- PtMoTi₂ (space group P4/mmm, No. 123): GAM formation energy -0.47 eV per atom
- Sn₂Ca₄S₃O₅ (space group Pm, No. 6), -0.5% (001) biaxial strain: GGA-PBEsol (remark: doubtful) hole mass (harmonic mean over directions) 0.777 m_e
- Au₂Sr (space group P6/mmm, No. 191): r²SCAN elastic Debye temperature 150.6 K
- GaRuMn₂ (space group P4/mmm, No. 123): MS2 (remark: not the ground state) volume 12.6 Å³ per atom
- NiFe₃ (space group R3̄m, No. 166): vdW-DF-cx density of states within about 0.2 eV of the Fermi level 0.933 states/eV per atom, mean Fermi velocity 3.075 10⁵ m/s, spin polarisation near the Fermi level -45.04 %, largest spin moment on one atom 2.526 μB
- Cd8SSe2Te5 (space group Pmm2): LC-ωPBE (remark: doubtful: differences from other cells or methods may come from unequal k-meshes, smearings or other settings) calculated smallest direct gap 5.813 eV
- Sc₂S₂Te (space group Immm, No. 71): optB88-vdW (remark: doubtful: it includes the strain energy of another functional's geometry) formation energy -1.93 eV per atom
- B₃P₂As (space group Pmm2, No. 25), at a pressure of 16 GPa: GGA-PBEsol lowest optical phonon at the zone centre (negative if imaginary) 146.2 cm⁻¹